DFT results

compound & case & theory & remark & result \\
\hline
H/Si(110) (H-capped everywhere but the reacting site) & band of the antisymmetric deformation of SiH3 bonded to Si (2 modes per cell) at the reacting site after the step SiH3Cl(g) → SiH3* + Cl* (at two bonded surface atoms (bare Si and bare Si)), 1.3 nm² surface cell & r2SCAN+rVV10 & the product may have lower forms & harmonic wavenumber (intensity-weighted mean) 937 cm-1; harmonic wavenumber with D in place of H 672 cm-1 \\
amorphous SiO2 with a surface OH density of 4.1 nm⁻² & band of the O-H stretch of OH bonded to Si (2 modes per cell) at the reacting site before the step O-H* + SiMe2(NMe2)2 → O-SiMe(NMe2)2* + CH4, 1.5 nm² surface cell & rev-vdW-DF2 & such values missed their lab check in r2SCAN+rVV10; one small patch, and a learned potential made the glass & harmonic wavenumber (intensity-weighted mean) 3716 cm-1 \\